Ti-Ta-Pt compound Ti2TaPt5 (space group Ibam)
functional: r2SCAN meta-GGA
mass per unit volume: 16.54 g/cm^3
energy relative to the most stable decomposition products: 28 meV/atom
E_coh: 6.63 eV per atom
Fermi-level density of states: 0.44 per eV per atom

Mg7Hg8Si17As32 (space group I-4), no spin
functional: r2SCANh
mass per unit volume: 5.12 g/cm^3

Dy3Y2S7 (space group C2/m)
functional: r2SCAN meta-GGA
mass per unit volume: 5.40 g/cm^3
energy relative to the most stable decomposition products: 1 meV/atom
Fermi-level density of states: 0.11 per eV per atom

scandium indium niobium fluoride Sc7In8NbF48 (space group R-3)
functional: PBE0
mass per unit volume: 3.44 g/cm^3
energy relative to the most stable decomposition products: 21 meV/atom

BaSrLaBiO6 (space group P-1)
functional: r2SCAN+rVV10
mass per unit volume: 6.80 g/cm^3
energy relative to the most stable decomposition products: 11 meV/atom
E_coh: 5.46 eV per atom

β-manganese(IV) oxide
functional: r2SCAN+U
mass per unit volume: 5.21 g/cm^3
energy relative to the most stable decomposition products: -71 meV/atom
lab value: density 5.08 g/cm³ (tetragonal, 298 K)

NaLa2Rh3PdGe3 (space group P-4m2)
functional: r2SCAN meta-GGA
mass per unit volume: 8.10 g/cm^3
energy relative to the most stable decomposition products: 126 meV/atom
E_coh: 4.84 eV per atom
Fermi-level density of states: 0.59 per eV per atom

ZnMoB4C16N16 (space group P-3m1)
functional: r2SCAN+rVV10
mass per unit volume: 1.84 g/cm^3
energy relative to the most stable decomposition products: 576 meV/atom
E_coh: 5.92 eV per atom

Sn5Te6 (space group C2/m)
functional: r2SCAN+rVV10
mass per unit volume: 6.38 g/cm^3
energy relative to the most stable decomposition products: 16 meV/atom
E_coh: 3.19 eV per atom
Fermi-level density of states: 0.45 per eV per atom

aluminum molybdenum oxide AlMoO3 (space group P2_1/m)
functional: r2SCAN meta-GGA
mass per unit volume: 5.14 g/cm^3
energy relative to the most stable decomposition products: 142 meV/atom
E_coh: 6.01 eV per atom

Li3Zn2SbO6 (space group C2/m)
functional: r2SCAN meta-GGA
mass per unit volume: 5.31 g/cm^3
energy relative to the most stable decomposition products: 12 meV/atom
E_coh: 4.13 eV per atom

BaCaCl4 (space group P2/c)
functional: r2SCAN+rVV10
mass per unit volume: 2.97 g/cm^3
energy relative to the most stable decomposition products: 28 meV/atom
E_coh: 4.51 eV per atom

lithium titanium sulfide LiTi2S4 (space group C2/m)
functional: r2SCAN meta-GGA
mass per unit volume: 3.03 g/cm^3
energy relative to the most stable decomposition products: -6 meV/atom
Fermi-level density of states: 0.44 per eV per atom

barium zirconium titanium oxide Ba4ZrTi3O12 (space group I4mm)
functional: HSE06 hybrid DFT
mass per unit volume: 6.12 g/cm^3
energy relative to the most stable decomposition products: 7 meV/atom

TaRh4Zn3 (space group P4/mmm)
functional: r2SCAN meta-GGA
mass per unit volume: 11.80 g/cm^3
energy relative to the most stable decomposition products: -29 meV/atom
E_coh: 4.90 eV per atom
Fermi-level density of states: 0.20 per eV per atom

beta-lithium metastannate
functional: r2SCAN meta-GGA
mass per unit volume: 5.03 g/cm^3
energy relative to the most stable decomposition products: -45 meV/atom
E_coh: 4.55 eV per atom
lab value: density 4.98 g/cm³ (β, single crystal, X-ray density, X-ray diffraction)

HoSBr (space group Pmmn)
functional: optB86b-vdW
mass per unit volume: 5.37 g/cm^3
energy relative to the most stable decomposition products: 5 meV/atom
lab value: density 5.28 g/cm³ (FeOCl type, X-ray density)

SrLu2O4 (strontium lutetium oxide) (space group Pnma)
functional: r2SCAN meta-GGA
mass per unit volume: 8.56 g/cm^3
energy relative to the most stable decomposition products: -26 meV/atom
E_coh: 6.75 eV per atom

hafnium aluminum carbide Hf3AlC (space group Cmcm)
functional: r2SCAN meta-GGA
mass per unit volume: 11.03 g/cm^3
energy relative to the most stable decomposition products: -10 meV/atom
E_coh: 6.74 eV per atom
Fermi-level density of states: 0.48 per eV per atom

Ga2AlAsSe3 (space group P1)
functional: r2SCAN meta-GGA
mass per unit volume: 4.69 g/cm^3
energy relative to the most stable decomposition products: 50 meV/atom
E_coh: 3.51 eV per atom

Zn2SnSiP4 (space group I-4)
functional: r2SCAN meta-GGA
mass per unit volume: 4.03 g/cm^3
energy relative to the most stable decomposition products: 9 meV/atom
E_coh: 3.38 eV per atom

NiGa7Si8O28 (space group P1)
functional: r2SCAN meta-GGA
mass per unit volume: 4.19 g/cm^3
energy relative to the most stable decomposition products: 54 meV/atom
E_coh: 5.70 eV per atom

CdGaPS (space group R3m)
functional: r2SCAN meta-GGA
mass per unit volume: 4.31 g/cm^3
E_coh: 2.91 eV per atom
Fermi-level density of states: 0.179 per eV per atom

Y3IrO6 (space group R-3)
functional: r2SCAN meta-GGA
mass per unit volume: 6.83 g/cm^3
energy relative to the most stable decomposition products: 78 meV/atom
E_coh: 6.70 eV per atom